Relaxed structures from a DFT study of In on Ga's site at the Ga core of the 30° Shockley partial in GaP (F-43m)

They can include metastable forms and reference structures, such as a clean host or a free molecule. Learned potentials proposed many of the starting structures, and made any amorphous part.

The defect in the dipole's cell (Ga287InP288, charge +2), relaxed in r2SCAN:
576
Lattice="20.6184 -18.908 0.9328 19.5518 18.908 -0.8187 0 0 15.4207" pbc="T T T"
P 12.015 9.037 -0.344
Ga 27.62 9.83 -0.27
P 16.534 5.892 -0.173
Ga 25.433 6.682 -0.191
P 18.738 9.032 -0.157
P 25.41 9.034 -0.197
Ga 14.26 9.812 -0.226
Ga 20.964 9.816 -0.15
P 14.285 12.183 -0.207
P 21.07 2.742 -0.057
Ga 16.597 3.537 -0.106
Ga 23.28 3.534 -0.082
P 23.222 5.89 -0.137
Ga 18.762 6.673 -0.14
P 20.968 12.175 -0.121
Ga 16.528 12.965 -0.132
Ga 23.188 12.96 -0.146
P 23.212 15.318 -0.076
P 16.588 15.333 -0.05
Ga 18.835 16.131 -0.024
P 12.472 -0.443 0.142
P 18.974 -0.399 0.073
Ga 14.627 0.395 0.056
Ga 21.188 0.386 0.061
Ga 25.825 -2.758 0.239
Ga 12.494 -2.807 0.277
P 28.144 -6.704 0.388
Ga 10.315 -6.055 0.45
P 30.275 -3.516 0.356
Ga 30.376 -5.898 0.473
P 10.347 -3.743 0.455
P 8.07 -6.739 0.573
Ga 5.864 -2.79 0.685
In 32.669 -2.787 0.779
P 5.905 -0.414 0.82
Ga 3.757 0.422 0.924
P 39.629 -0.407 1.059
P 32.981 -0.282 1.131
Ga 37.43 0.406 1.114
P 4.059 2.77 1.151
Ga 6.33 3.537 1.217
P 6.384 5.898 1.318
Ga 33.223 3.65 1.399
Ga 30.966 0.688 1.525
P 33.213 5.984 1.461
Ga 8.639 6.65 1.502
P 9.213 -0.602 1.614
P 10.986 2.693 1.625
P 30.983 2.961 1.6
Ga 28.758 6.731 1.622
P 28.747 9.073 1.639
Ga 10.893 9.842 1.559
Ga 13.213 3.525 1.734
P 13.162 5.887 1.659
P 26.558 5.913 1.733
Ga 15.4 6.67 1.739
P 15.386 9.033 1.715
Ga 24.296 9.815 1.738
P 17.724 2.744 1.845
Ga 26.593 3.562 1.774
P 19.883 5.888 1.796
Ga 22.103 6.674 1.788
P 22.078 9.031 1.774
Ga 17.621 9.816 1.767
P 17.637 12.179 1.797
P 24.294 12.17 1.764
Ga 19.869 12.967 1.817
P 24.403 2.747 1.852
Ga 19.944 3.531 1.856
P 19.92 15.329 1.894
Ga 22.148 16.129 1.878
P 15.653 -0.4 2.036
P 22.34 -0.403 1.992
P 28.994 -0.383 1.976
Ga 11.305 0.371 1.995
Ga 17.863 0.391 1.997
Ga 24.55 0.392 1.967
P 18.013 -16.134 2.109
Ga 20.244 -15.339 2.082
P 20.237 -3.542 2.112
Ga 15.779 -2.757 2.134
Ga 22.458 -2.761 2.119
P 20.299 -12.979 2.159
Ga 15.884 -12.16 2.21
Ga 22.533 -12.197 2.172
P 15.873 -9.811 2.24
P 22.551 -9.834 2.202
Ga 24.787 -9.058 2.248
Ga 18.097 -9.034 2.2
P 18.07 -6.679 2.187
P 24.779 -6.69 2.225
Ga 20.294 -5.9 2.174
P 13.574 -3.56 2.222
P 26.964 -3.535 2.219
Ga 13.614 -5.917 2.261
Ga 27.016 -5.91 2.295
Ga 9.19 -2.889 2.306
Ga 29.2 -2.757 2.271
P 29.277 -9.876 2.394
Ga 11.419 -9.065 2.369
P 11.405 -6.72 2.397
P 31.529 -6.677 2.442
Ga 6.956 -5.959 2.511
P 6.975 -3.609 2.56
Ga 7.212 0.388 2.628
Ga 33.793 -5.955 2.662
P 33.896 -3.594 2.827
Ga 36.127 -2.781 2.837
P 2.729 -0.41 2.857
Ga 0.535 0.405 2.91
P 36.272 -0.403 3.018
Ga 34.112 0.489 3.099
P 7.499 2.706 3.133
P 34.256 2.83 3.321
Ga 32.107 6.733 3.418
Ga 9.78 3.438 3.479
P 9.774 5.827 3.461
P 29.875 5.993 3.547
P 12.015 9.033 3.513
Ga 29.84 3.668 3.559
Ga 12.012 6.652 3.562
Ga 14.262 9.804 3.637
Ga 27.629 9.841 3.578
P 14.351 2.739 3.704
P 27.696 2.785 3.72
P 16.528 5.884 3.682
P 23.226 5.893 3.714
Ga 18.759 6.67 3.715
Ga 25.436 6.691 3.665
P 18.74 9.031 3.697
P 25.415 9.044 3.656
Ga 20.968 9.817 3.705
P 14.286 12.17 3.664
P 20.98 12.179 3.732
Ga 16.526 12.962 3.727
Ga 23.205 12.97 3.707
P 21.074 2.743 3.793
Ga 16.587 3.525 3.752
Ga 23.28 3.538 3.771
P 16.597 15.329 3.822
P 23.258 15.334 3.775
Ga 18.831 16.128 3.839
P 19.007 -0.404 3.916
P 25.658 -0.406 3.928
Ga 14.475 0.39 3.934
Ga 21.21 0.388 3.901
Ga 27.835 0.444 3.879
P 21.334 -16.138 4.004
Ga 23.576 -15.342 4.018
Ga 19.114 -2.76 4.03
P 12.232 -0.419 4.039
Ga 16.938 -15.317 4.056
P 16.97 -12.962 4.127
P 23.641 -12.982 4.103
Ga 19.197 -12.182 4.095
P 19.203 -9.824 4.126
Ga 21.433 -9.045 4.126
P 21.414 -6.685 4.111
Ga 16.955 -5.904 4.116
Ga 23.645 -5.91 4.138
P 16.902 -3.548 4.058
P 23.587 -3.547 4.072
Ga 12.441 -2.771 4.136
Ga 25.813 -2.767 4.114
Ga 25.885 -12.207 4.169
P 25.914 -9.84 4.189
Ga 14.762 -9.044 4.181
P 14.739 -6.693 4.173
P 28.165 -6.682 4.249
P 12.546 -9.839 4.263
Ga 28.157 -9.064 4.296
Ga 10.26 -5.897 4.313
Ga 30.407 -5.877 4.343
P 10.222 -3.509 4.324
P 30.428 -3.477 4.258
P 8.062 -6.717 4.425
Ga 5.937 -2.791 4.534
P 6.184 -0.424 4.63
Ga 32.703 -2.775 4.679
Ga 3.939 0.395 4.745
P 39.563 -0.407 4.916
P 32.943 -0.393 4.982
Ga 37.367 0.411 4.976
P 4.09 2.757 4.996
Ga 6.349 3.527 5.057
P 6.394 5.893 5.162
Ga 33.211 3.653 5.288
P 33.206 5.984 5.337
Ga 8.644 6.652 5.349
Ga 10.895 9.842 5.416
Ga 30.963 0.647 5.46
P 10.944 2.668 5.505
P 30.982 2.93 5.476
P 13.151 5.869 5.519
Ga 28.749 6.741 5.492
P 28.743 9.08 5.49
Ga 13.194 3.5 5.599
P 19.885 5.886 5.649
P 26.55 5.917 5.589
Ga 15.395 6.656 5.596
Ga 22.104 6.671 5.642
P 15.387 9.019 5.571
P 22.078 9.027 5.628
Ga 17.622 9.809 5.621
Ga 24.295 9.811 5.594
P 17.642 12.174 5.648
P 24.29 12.164 5.623
P 17.73 2.743 5.695
P 24.388 2.748 5.708
Ga 19.948 3.53 5.709
Ga 26.576 3.567 5.652
Ga 19.873 12.965 5.667
P 19.934 15.328 5.741
Ga 22.159 16.135 5.719
P 15.673 -0.406 5.832
P 22.31 -0.408 5.849
P 28.969 -0.393 5.849
Ga 17.877 0.389 5.817
Ga 24.508 0.392 5.831
Ga 20.234 -15.337 5.94
P 18 -16.134 5.971
P 20.294 -12.978 6.016
Ga 22.527 -12.191 6.029
P 18.066 -6.682 6.048
Ga 20.29 -5.903 6.033
P 13.576 -3.565 6.043
P 20.229 -3.545 5.973
Ga 15.779 -2.763 5.973
Ga 22.448 -2.764 5.979
Ga 11.178 0.362 6.045
Ga 15.88 -12.164 6.074
P 15.87 -9.814 6.103
P 22.55 -9.83 6.058
Ga 24.787 -9.055 6.105
Ga 18.094 -9.037 6.059
P 24.78 -6.689 6.081
Ga 13.617 -5.921 6.101
P 26.983 -3.537 6.071
Ga 29.228 -2.761 6.134
P 29.28 -9.874 6.247
Ga 11.418 -9.071 6.191
P 11.407 -6.726 6.188
Ga 27.018 -5.91 6.154
P 31.53 -6.681 6.306
Ga 6.951 -5.97 6.377
Ga 9.159 -2.887 6.374
Ga 33.78 -5.921 6.507
P 6.953 -3.625 6.452
P 33.822 -3.544 6.61
P 2.756 -0.401 6.642
Ga 36.09 -2.773 6.677
Ga 0.552 0.405 6.71
Ga 7.084 0.407 6.681
P 36.234 -0.401 6.886
Ga 34.041 0.443 7.016
P 7.463 2.735 7.009
P 9.157 -0.597 7.061
P 34.238 2.799 7.189
Ga 9.758 3.458 7.347
P 9.767 5.841 7.318
Ga 32.088 6.752 7.287
Ga 29.847 3.649 7.448
P 29.865 5.985 7.4
Ga 12.011 6.656 7.418
P 12.016 9.035 7.368
Ga 27.619 9.831 7.434
P 16.537 5.886 7.536
Ga 25.43 6.683 7.527
P 25.409 9.035 7.513
Ga 14.261 9.813 7.481
P 14.287 12.183 7.499
P 14.375 2.737 7.557
P 27.688 2.781 7.571
Ga 16.6 3.532 7.603
Ga 23.275 3.534 7.635
P 23.22 5.889 7.573
Ga 18.765 6.67 7.57
P 18.742 9.029 7.552
Ga 20.967 9.813 7.56
P 20.972 12.172 7.588
Ga 16.53 12.965 7.574
Ga 23.192 12.958 7.563
P 23.219 15.317 7.632
Ga 27.795 0.433 7.734
P 21.067 2.741 7.652
P 16.594 15.33 7.651
Ga 18.838 16.132 7.68
P 21.341 -16.139 7.848
P 18.97 -0.401 7.778
P 25.621 -0.406 7.766
Ga 14.63 0.394 7.766
Ga 21.182 0.385 7.764
Ga 16.916 -15.331 7.918
Ga 23.584 -15.345 7.86
P 23.644 -12.985 7.949
P 23.587 -3.551 7.922
P 16.883 -3.542 7.915
Ga 19.098 -2.757 7.886
P 12.474 -0.444 7.852
P 16.963 -12.973 7.986
Ga 19.19 -12.189 7.953
Ga 25.89 -12.217 8.017
P 19.202 -9.83 7.981
P 25.915 -9.846 8.042
Ga 14.75 -9.038 8.039
Ga 21.431 -9.05 7.983
P 14.723 -6.684 8.032
P 21.413 -6.69 7.966
Ga 16.943 -5.9 7.973
Ga 23.642 -5.912 7.993
Ga 12.494 -2.808 7.987
Ga 25.813 -2.763 7.962
P 12.525 -9.809 8.123
P 28.165 -6.684 8.106
P 30.425 -3.473 8.124
Ga 28.158 -9.066 8.151
Ga 10.315 -6.056 8.159
Ga 30.405 -5.867 8.201
P 10.347 -3.743 8.165
P 8.07 -6.738 8.278
Ga 5.869 -2.791 8.394
Ga 32.694 -2.712 8.522
P 5.906 -0.414 8.527
Ga 3.759 0.423 8.629
P 39.623 -0.405 8.75
Ga 37.421 0.403 8.804
P 32.847 -0.353 8.9
P 4.061 2.77 8.859
Ga 6.331 3.537 8.927
P 6.385 5.899 9.028
Ga 33.162 3.624 9.15
P 33.201 5.966 9.185
Ga 8.64 6.651 9.211
P 9.213 -0.603 9.325
P 10.986 2.692 9.335
P 30.952 2.896 9.334
Ga 28.745 6.751 9.34
P 28.741 9.089 9.347
Ga 10.894 9.842 9.271
Ga 13.214 3.523 9.445
P 13.163 5.884 9.37
P 26.553 5.912 9.446
Ga 15.403 6.664 9.446
P 15.391 9.024 9.416
Ga 26.593 3.556 9.518
P 19.884 5.886 9.508
Ga 22.104 6.672 9.501
P 22.079 9.03 9.485
Ga 17.624 9.813 9.475
Ga 24.297 9.816 9.45
P 17.641 12.176 9.501
P 24.294 12.171 9.475
Ga 19.872 12.965 9.523
P 28.88 -0.397 9.643
P 17.726 2.743 9.557
P 24.396 2.748 9.567
Ga 19.946 3.529 9.57
P 19.929 15.328 9.594
Ga 22.153 16.129 9.584
P 15.656 -0.4 9.747
P 22.311 -0.408 9.702
Ga 11.306 0.37 9.705
Ga 17.867 0.39 9.709
Ga 24.509 0.391 9.685
P 18.01 -16.14 9.818
Ga 20.239 -15.342 9.789
P 20.226 -3.547 9.821
Ga 15.779 -2.757 9.845
Ga 22.444 -2.765 9.827
P 20.297 -12.983 9.869
Ga 15.868 -12.17 9.928
Ga 22.53 -12.2 9.882
P 22.549 -9.838 9.912
Ga 18.09 -9.04 9.911
P 18.065 -6.684 9.897
P 24.774 -6.697 9.934
Ga 20.288 -5.905 9.884
P 13.574 -3.558 9.932
P 26.964 -3.547 9.922
Ga 30.931 0.635 9.945
P 15.868 -9.819 9.952
Ga 24.785 -9.061 9.958
Ga 13.613 -5.915 9.973
Ga 27.008 -5.913 10.006
Ga 9.191 -2.889 10.017
Ga 29.191 -2.728 9.966
P 29.279 -9.875 10.105
Ga 11.416 -9.06 10.082
P 11.404 -6.716 10.108
P 31.534 -6.681 10.157
Ga 6.956 -5.959 10.22
Ga 33.787 -5.927 10.348
P 6.976 -3.609 10.27
Ga 7.211 0.387 10.337
P 33.845 -3.557 10.408
Ga 36.112 -2.781 10.518
P 2.73 -0.41 10.559
Ga 0.535 0.405 10.607
P 36.33 -0.418 10.716
Ga 34.144 0.374 10.798
P 7.499 2.705 10.843
P 34.251 2.761 11.021
Ga 32.095 6.742 11.129
Ga 9.78 3.437 11.188
P 9.774 5.826 11.17
P 12.016 9.029 11.222
Ga 29.878 3.709 11.271
P 29.859 6.028 11.255
Ga 12.013 6.65 11.272
Ga 14.264 9.798 11.329
Ga 27.626 9.847 11.291
P 14.292 12.161 11.338
P 14.352 2.739 11.415
P 27.725 2.763 11.426
P 16.529 5.885 11.393
P 23.226 5.893 11.429
Ga 18.759 6.67 11.427
Ga 25.437 6.691 11.378
P 18.74 9.032 11.408
P 25.415 9.045 11.369
Ga 20.967 9.818 11.416
P 20.979 12.181 11.443
Ga 16.529 12.958 11.43
Ga 23.204 12.971 11.418
P 21.074 2.743 11.509
Ga 16.588 3.526 11.464
Ga 23.282 3.536 11.488
P 16.603 15.323 11.5
P 23.256 15.335 11.486
Ga 18.836 16.126 11.532
P 19.007 -0.403 11.633
P 25.606 -0.409 11.638
Ga 14.478 0.39 11.645
Ga 21.21 0.388 11.623
Ga 27.792 0.385 11.58
P 21.335 -16.138 11.709
Ga 23.576 -15.343 11.726
Ga 19.114 -2.759 11.742
P 12.234 -0.418 11.75
Ga 16.91 -15.338 11.762
P 16.964 -12.977 11.836
P 23.642 -12.983 11.812
Ga 19.19 -12.191 11.804
P 19.199 -9.831 11.835
Ga 21.428 -9.051 11.836
P 21.407 -6.691 11.82
Ga 16.955 -5.902 11.827
Ga 23.636 -5.916 11.845
P 23.572 -3.556 11.774
P 16.902 -3.547 11.769
Ga 12.441 -2.769 11.848
Ga 25.79 -2.764 11.805
Ga 25.885 -12.207 11.879
P 25.915 -9.839 11.898
Ga 14.762 -9.041 11.891
P 14.739 -6.69 11.884
P 12.546 -9.831 11.974
Ga 28.159 -9.06 12.005
P 28.169 -6.678 11.956
Ga 10.259 -5.893 12.024
Ga 30.408 -5.851 12.044
P 10.222 -3.506 12.036
P 30.435 -3.454 11.951
P 8.06 -6.712 12.137
Ga 5.936 -2.792 12.245
Ga 32.735 -2.751 12.323
P 6.18 -0.425 12.34
Ga 31.012 0.626 12.445
Ga 3.933 0.394 12.455
P 39.591 -0.412 12.623
P 33.062 -0.419 12.742
Ga 37.405 0.404 12.676
P 4.088 2.756 12.706
Ga 6.347 3.525 12.767
P 6.393 5.891 12.872
Ga 33.192 3.639 12.961
P 33.212 5.977 13.032
P 31 2.876 13.139
Ga 8.643 6.65 13.059
Ga 10.893 9.842 13.121
P 10.944 2.669 13.215
P 13.15 5.87 13.23
Ga 28.746 6.756 13.197
P 28.741 9.092 13.206
Ga 13.194 3.501 13.31
Ga 26.598 3.556 13.334
P 26.555 5.912 13.299
Ga 15.393 6.661 13.305
P 15.383 9.026 13.277
P 22.077 9.029 13.34
Ga 17.619 9.812 13.332
Ga 24.295 9.812 13.305
P 24.288 12.165 13.336
P 17.73 2.745 13.408
P 24.402 2.748 13.423
Ga 19.948 3.531 13.422
P 19.885 5.888 13.361
Ga 22.104 6.673 13.353
P 17.638 12.177 13.359
Ga 19.87 12.967 13.378
P 19.924 15.33 13.45
Ga 22.152 16.134 13.43
P 15.675 -0.405 13.545
P 29.074 -0.343 13.477
Ga 17.878 0.391 13.532
Ga 20.235 -15.338 13.645
P 22.317 -0.406 13.576
Ga 24.518 0.392 13.554
P 18.008 -16.137 13.67
P 20.296 -12.979 13.724
Ga 22.527 -12.192 13.738
Ga 20.291 -5.902 13.743
P 20.231 -3.544 13.685
Ga 15.781 -2.761 13.685
Ga 22.451 -2.763 13.688
Ga 15.878 -12.164 13.776
P 15.873 -9.814 13.81
P 22.549 -9.831 13.766
Ga 24.785 -9.056 13.813
Ga 18.095 -9.036 13.768
P 18.068 -6.681 13.758
P 24.777 -6.691 13.787
Ga 13.618 -5.918 13.811
P 13.577 -3.563 13.754
P 26.959 -3.534 13.753
Ga 29.176 -2.697 13.769
Ga 11.177 0.362 13.755
Ga 11.418 -9.064 13.9
P 11.408 -6.721 13.899
Ga 27.013 -5.905 13.852
P 29.279 -9.877 13.956
P 31.531 -6.681 14.005
Ga 6.95 -5.97 14.091
Ga 9.158 -2.886 14.086
Ga 33.799 -5.965 14.188
P 6.95 -3.624 14.165
P 33.903 -3.615 14.178
Ga 36.13 -2.782 14.364
P 2.756 -0.402 14.358
Ga 0.553 0.404 14.428
Ga 7.08 0.406 14.392
P 36.313 -0.413 14.602
Ga 34.153 0.465 14.637
P 7.461 2.734 14.72
P 9.155 -0.596 14.771
P 34.267 2.816 14.861
P 9.766 5.841 15.028
Ga 32.098 6.755 14.973
Ga 9.756 3.458 15.057
Ga 29.876 3.648 15.057
P 29.878 5.985 15.096
Ga 12.009 6.657 15.128
P 14.373 2.739 15.268
P 27.718 2.785 15.272
Ga 27.89 0.438 15.366
P 25.694 -0.397 15.48
P 21.339 -16.14 15.558
Ga 16.937 -15.318 15.616
Ga 23.581 -15.348 15.571
P 16.887 -3.54 15.627
P 23.598 -3.544 15.632
Ga 19.103 -2.756 15.598
P 16.974 -12.963 15.69
P 23.641 -12.988 15.659
Ga 19.199 -12.182 15.661
Ga 25.886 -12.222 15.727
P 19.208 -9.824 15.691
Ga 14.754 -9.035 15.745
Ga 21.436 -9.044 15.692
P 14.726 -6.682 15.741
P 21.419 -6.684 15.676
Ga 16.946 -5.897 15.683
Ga 23.649 -5.907 15.701
P 25.907 -9.854 15.751
P 12.53 -9.806 15.828
Ga 28.148 -9.08 15.859
